RPBE predicts that cubic strontium iron oxide Sr2Fe2O7 (110) (No. 227) has a Cl adsorption energy (RPBE) of -0.08 eV.

RPBE predicts that trigonal intermetallic Ti3MoAl2 (No. 164) has a Cl adsorption energy (RPBE) of -2.282 eV.

RPBE predicts that the (100) surface of ZrCu4Ag (F-43m) (slab: large) has a Cl adsorption energy (RPBE) of -1.43 eV, an OH adsorption energy using the revised PBE functional of Hammer, Hansen and Nørskov of -0.88 eV and a difference in adsorption energy (Cl minus OH) calculated with the RPBE functional of -0.554 eV.

RPBE gives cubic intermetallic MgPtIn (110) (No. 216) (slab: large) a Cl adsorption energy (RPBE) of -1.42 eV, an OH adsorption energy using the revised PBE functional of Hammer, Hansen and Nørskov of -0.82 eV and a difference in adsorption energy (Cl minus OH) calculated with the RPBE functional of -0.60 eV.